We ran r²SCAN-D4/SMD//B3LYP-D4 on the H3PO4-assisted Si-O hydrolysis step in aqueous etching of SiO2 (modeled by the Si(OSiH3)(OH)2-OH cluster) (with 3 extra explicit water molecules and 1 M etchant, via an associative route) (remark: this method missed its lab check; the change with temperature is unreliable) and found that its common logarithm of the transition-state theory (TST) rate per bond per second in 1 molar etchant at 80 °C is 0.5 and its common logarithm of the transition-state theory (TST) rate per bond per second in 1 molar etchant at 160 °C is 0.7. When Nb on the Bi site (NbBi) in rhombohedral Bi2Te3 in R-3m is calculated with r²SCAN+rVV10, the minimum Nb–Te interatomic distance in charge state +2 is 2.75 Å, the Nb displacement from the ideal lattice site, charge state +2 is 0.09 Å, the minimum Nb–Te interatomic distance in charge state +1 is 2.83 Å, the Nb displacement from the ideal lattice site, charge state +1 is 0.17 Å, the minimum Nb–Te interatomic distance in charge state 0 is 2.87 Å and the Nb displacement from the ideal lattice site, charge state 0 is 0.19 Å.